DFT results

Formula & Space group & Case & Theory & Result \\
\hline
Zr3TaSe8 & - & phosphorus atom occupying a selenium lattice site (PSe) (site 4 of 4) in a sheet, 12.5% P-doped & LDA & work function Φ 5.82 eV \\
CdCoO2 & P4/mmm & - & AM05 & net magnetization 0.75 μB per atom \\
Au3TaSeS3 & R3m & - & HSE06 & shear modulus (VRH average) 18.56 GPa; VRH Young's modulus 47.16 GPa; enthalpy of mixing ΔH_mix from the P-43m end members Au3TaSe4 and Au3TaS4 -2.836 meV/atom; Hill-averaged Poisson ratio 0.270; polycrystalline P-wave velocity 2.843 km/s; speed of sound (shear waves, polycrystal) 1.595 km/s \\
LaLu3Al4O12 & Im-3m & - & HISS & hole effective mass (harmonic mean over directions) 0.756 m₀ \\